Calculated properties

Q: What does r²SCAN+rVV10 give for CoThI in P-3m1, #164?
A: The absolute local spin moment on Co including SOC is 0.62 μ_B.

Q: What does DFT (r2SCAN) give for Nb4W3Mn in P4/mmm, #123?
A: The absolute local spin moment on Mn including SOC is 2.61 μ_B.

Task: estimate the DFT (r2SCAN) result for Co6Ni8Pt in R-3, #148.
Answer: absolute local spin moment on Co including SOC 2.01 μ_B, absolute local spin moment on Ni including SOC 0.77 μ_B, absolute local spin moment on Pt including SOC 0.36 μ_B and net spin magnetic moment including spin–orbit interaction 17.22 μB per formula unit

Task: estimate the DFT (r2SCAN) result for Tl3MnSc3S8 in R-3m, #166.
Answer: absolute local spin moment on Mn including SOC 3.11 μ_B

Q: What does r²SCAN+U give for Rb4PuF10 in C2/m?
A: The absolute local spin moment on Pu including SOC is 2.63 μ_B.

Q: What does r²SCAN+rVV10 give for MnGaSn2S5 in Cmc2_1, #36?
A: The absolute local spin moment on Mn including SOC is 3.72 μ_B.

Task: estimate the r²SCAN+U result for FePtSnO6 in P42nm.
Answer: absolute local spin moment on Fe including SOC 3.99 μ_B and absolute local spin moment on Pt including SOC 0.21 μ_B

Q: What does r²SCAN+rVV10 give for Y6TcI10 in P-1, #2?
A: The absolute local spin moment on Y including SOC is 0.15 μ_B and the absolute local spin moment on Tc including SOC is 0.24 μ_B.

Task: estimate the r²SCAN+rVV10 result for Rb2CaPaTe4 in P2/m.
Answer: absolute local spin moment on Pa including SOC 0.97 μ_B

Task: estimate the r²SCAN+U result for MgUF6 in Fm-3m, #225.
Answer: absolute local spin moment on U including SOC 1.57 μ_B and net spin magnetic moment including spin–orbit interaction 1.90 μB per formula unit

Q: What does DFT (r2SCAN) give for RaGdCuS3 in Cmcm?
A: The absolute local spin moment on Gd including SOC is 6.92 μ_B.

Q: What does r²SCAN+U give for Cs3Ag2UBr9 in P-3m1, #164?
A: The absolute local spin moment on U including SOC is 1.88 μ_B.

Task: estimate the DFT (r2SCAN) result for ScCm2TaO7 in Imma, #74.
Answer: Cm spin moment magnitude (with SOC) 6.15 μ_B

Q: What does DFT (r2SCAN) give for Sr2InPuO6 in P2_1/c, #14?
A: The absolute local spin moment on Pu including SOC is 2.56 μ_B and the net spin magnetic moment including spin–orbit interaction is 2.84 μB per formula unit.

Task: estimate the r²SCAN+rVV10 result for Na3CePa2Te6 in C2/m, #12.
Answer: absolute local spin moment on Ce including SOC 1.23 μ_B and absolute local spin moment on Pa including SOC 1.29 μ_B

Q: What does DFT (r2SCAN) give for TiRhIrCu in Pmmm, #47?
A: The absolute local spin moment on Rh including SOC is 0.13 μ_B, the absolute local spin moment on Ir including SOC is 0.13 μ_B and the net spin magnetic moment including spin–orbit interaction is 0.26 μB per formula unit.